FeZn (space group Pm-3m), without spin polarization by r2SCAN -> crystallographic density D_x 8.73 g/cc, cohesive energy 2.42 eV/atom, density of states at the Fermi energy 3.086 per eV per atom
(010) Bi2MgO5 surface (space group Pbca) by r2SCAN -> γ_surf 0.64 J/m^2
As2Te2S (space group R-3m) by HSE06 -> calculated smallest valence-to-conduction band separation at the same k-point 0.96 eV, bandgap calculated with spin–orbit coupling (SOC) 0.71 eV
Sr3PaO6 (space group R-3) by r2SCAN (remark: without spin-orbit coupling) -> calculated energy band gap 0.00 eV
In3Te4 (space group P-3m1) by rev-vdW-DF2 -> crystallographic density D_x 5.64 g/cc, E_hull (compound itself excluded from the hull) 61 meV per atom, density of states at the Fermi energy 0.58 per eV per atom
ordered Hf0.5Zr1.5C (space group R-3m) by r2SCAN, harmonic -> min ω_opt(Γ) (r2SCAN, < 0 if imaginary) 134 cm^-1, frequency of the top phonon branch at Γ at the r2SCAN level, ignoring LO-TO splitting 627 cm^-1, minimum r2SCAN phonon frequency at cell-doubling zone-boundary points (negative if imaginary) 67 cm^-1, r²SCAN minimum phonon frequency (negative if imaginary, otherwise set to 0) 0 cm^-1, maximum phonon energy ħω_max (r²SCAN) 628 cm^-1, first moment of the normalized r2SCAN phonon density of states 300 cm^-1
(111) Ni3Pd surface (space group I4/mmm) by r2SCAN -> γ_surf 2.01 J/m^2
LiSr8 (space group I4/mmm), (110) surface by r2SCAN -> γ_surf 0.34 J/m^2
Ca2GeO4 (space group Pnma) by HSE06 -> calculated energy band gap 5.45 eV
ordered Cd0.25Zn0.75Se (space group I-42m) by r2SCAN -> magnetic moment 0.00 μB/atom
(21-34) PbInTe2 surface (space group R-3m) by r2SCAN+rVV10 -> E_vac − E_F 4.34 eV
(130) YAlGe surface (space group Cmcm) by r2SCAN -> E_vac − E_F 3.95 eV